## oxygen interstitial close to the amorphous HfO₂/amorphous InGaZn₄O₇ interface, 2.4 Å from interface 1 in a-HfO₂, coordinated by 3 Hf and 1 O in the +2 charge state and by 4 Hf in the -2 charge state
HISS results
remark: one site in one model; one charge is only metastable; includes a wider rearrangement of the stack; the defect moves or rebonds away from this site; not converged with the cell's size; the same calculation in HSE06 missed its lab check
thermodynamic charge-state transition energy (0/-1) measured from the valence band top of amorphous InGaZn₄O₇: 3.68 eV